{"compound": "GaIn₂Ag₃O₆", "space_group": "C2/m, #12", "method": "r2SCAN", "average nearest-neighbor distance around In (CN = 6) [Å]": 2.177, "average nearest-neighbor distance around Ga (CN = 6) [Å]": 2.014}
{"compound": "In₃AlSc₄O₁₂", "space_group": "P-1, #2", "method": "HSE06", "average nearest-neighbor distance around In (CN = 6) [Å]": 2.157}
{"compound": "Nb₂InAlO₈", "space_group": "P2, #3", "method": "HSE06", "average nearest-neighbor distance around In (CN = 6) [Å]": 2.136, "average nearest-neighbor distance around Al (CN = 6) [Å]": 1.955}
{"compound": "InAlZnO₄", "space_group": "Imma, #74", "method": "r2SCAN", "average nearest-neighbor distance around In (CN = 6) [Å]": 2.137}
{"compound": "Ga₂InAg₃O₆", "space_group": "C2/m, #12", "method": "r2SCAN", "average nearest-neighbor distance around In (CN = 6) [Å]": 2.166, "average nearest-neighbor distance around Ga (CN = 6) [Å]": 2.009}
{"compound": "AlScInN₃", "space_group": "C2/m, #12", "method": "HSE06", "average nearest-neighbor distance around In (CN = 6) [Å]": 2.282}
{"compound": "GaIn₃Co₂Fe", "space_group": "C2/m, #12", "method": "r2SCAN", "remark": "doubtful", "average nearest-neighbor distance around In (CN = 6) [Å]": 2.664, "average nearest-neighbor distance around Ga (CN = 6) [Å]": 2.639}
{"compound": "Sc4Al3InO12", "space_group": "P-1", "method": "HSE06", "average nearest-neighbor distance around In (CN = 6) [Å]": 2.115}
{"compound": "InAl₂Se₂S₂", "space_group": "Cm, #8", "method": "r2SCAN", "average nearest-neighbor distance around In (CN = 6) [Å]": 2.721, "average nearest-neighbor distance around Al (CN = 6) [Å]": 2.567}
{"compound": "Fr2TlIn3Cl6", "space_group": "Amm2", "method": "r2SCAN", "remark": "doubtful: the cells may differ in a second way, such as a distortion that only some of them made, so their differences needn't come from the stated change", "average nearest-neighbor distance around In (CN = 6) [Å]": 3.347}
{"compound": "InGeSn₄Te₆", "space_group": "C2/m, #12", "method": "r2SCAN", "average nearest-neighbor distance around In (CN = 6) [Å]": 3.138, "average nearest-neighbor distance around Ge (CN = 6) [Å]": 3.046}
{"compound": "InLuSi₂O₇", "space_group": "C2, #5", "method": "r2SCAN", "average nearest-neighbor distance around In (CN = 6) [Å]": 2.180, "average nearest-neighbor distance around Lu (CN = 6) [Å]": 2.232}
{"compound": "InTl₃Fr₂Cl₆", "space_group": "Amm2, #38", "method": "r2SCAN", "remark": "doubtful: the cells may differ in a second way, such as a distortion that only some of them made, so their differences needn't come from the stated change", "average nearest-neighbor distance around In (CN = 6) [Å]": 3.394}
{"compound": "Ti₂InTlO₇", "space_group": "C2, #5", "method": "r2SCAN", "average nearest-neighbor distance around In (CN = 6) [Å]": 2.176, "average nearest-neighbor distance around Tl (CN = 6) [Å]": 2.268}
{"compound": "ordered InBr₀.₆I₀.₄", "space_group": "C2/m, #12", "method": "r2SCAN", "average nearest-neighbor distance around In (CN = 6) [Å]": 3.410}